Computed values

At the PBE level, Ca<sub>2</sub>In<sub>2</sub>O<sub>5</sub> [Ima2] shows a density of 4.901 g/cm³, a mean distance to the nearest neighbour of 2.149 Å, a lattice constant a of 15.25 Å, a lattice constant b of 5.943 Å, a lattice constant c of 5.830 Å and a mean distance from the Ca site to its 7 nearest neighbours of 2.578 Å.